DFT results

W5Cr (space group P4/mmm, No. 123) / hybrid DFT (HSE06) / cell volume per atom 15.1 Å³ per atom
Ta3Nb3Pt2 (space group R32) / TM / cell volume per atom 17.1 Å³ per atom
L21 MnFe2Ga (space group Fm-3m, No. 225) / OFR2 (remark: not the ground state) / cell volume per atom 11.0 Å³ per atom
AgCu2GaO4 (space group I-42m, No. 121) / SevenNet-0 (machine-learned potential) / cell volume per atom 12.1 Å³ per atom
LiAlSn2O6 (space group R3, No. 146) / DFT (PBEsol) / cell volume per atom 10.6 Å³ per atom
Cu4Fe2SiGeS8 (space group Pm, No. 6) / DFT (PBEsol) / cell volume per atom 17.6 Å³ per atom
MoRh (space group Cmmm, No. 65) / hybrid DFT (HSE06) / cell volume per atom 14.4 Å³ per atom
Ca3Zn2Ga (space group P4/mmm, No. 123), -1% isotropic strain within the (100) plane / PET-OMAD-S (machine-learned potential) / cell volume per atom 23.4 Å³ per atom
VCo3Ga4 (space group P4/mmm, No. 123) / DFT (PBEsol) / cell volume per atom 12.0 Å³ per atom
InSnSb (space group P3m1), +0.75% uniaxial strain along [0001] / DFT (LDA) / cell volume per atom 27.9 Å³ per atom
CdSiS3 (space group R-3) / PET-OMat-S+D3(BJ) (machine-learned potential) / cell volume per atom 18.7 Å³ per atom
Hf2GaN (space group R3m, No. 160), under 7.5 GPa pressure / OFR2 / cell volume per atom 14.6 Å³ per atom
TiVC2 (space group R-3m, No. 166) / hybrid DFT (HSE06) / cell volume per atom 9.3 Å³ per atom
InGaAlN3 (space group Cm, No. 8), +0.8% isotropic strain within the (010) plane / DFT (r2SCAN) / cell volume per atom 12.4 Å³ per atom
SnHfSiGeO7 (space group P1), -1.2% uniaxial strain along [001] / DFT (r2SCAN) / cell volume per atom 13.0 Å³ per atom
Ga2AlNP2 (space group Imm2), -1% biaxial strain in the (001) plane / PET-OMAD-S+D3(BJ) (machine-learned potential) / cell volume per atom 16.1 Å³ per atom
B20-type manganese monogermanide, under 10 GPa pressure / CHGNet 0.3.0 (machine-learned potential) / cell volume per atom 12.3 Å³ per atom
SiGeO4 (space group P222_1, No. 17), (2+2) SL / DFT (PBEsol) / cell volume per atom 15.5 Å³ per atom
PbSnS3 (space group C2/m, No. 12) / vdW-DF-cx / cell volume per atom 24.1 Å³ per atom
CdAgPO4 (space group I-4, No. 82) / DFT (r2SCAN) / cell volume per atom 15.8 Å³ per atom
Be2CdSe2Te (space group Cmc2_1, No. 36) / DFT (PBEsol) / cell volume per atom 21.5 Å³ per atom
ZnInAl (space group P4/nmm) / r2SCAN+D3(BJ) / cell volume per atom 18.5 Å³ per atom
AgBi3S6 (space group P-1, No. 2) / DFT (PBEsol) / cell volume per atom 23.9 Å³ per atom
Hf4AsGaN2 (space group P-6m2, No. 187) / DFT (PBEsol) / cell volume per atom 15.0 Å³ per atom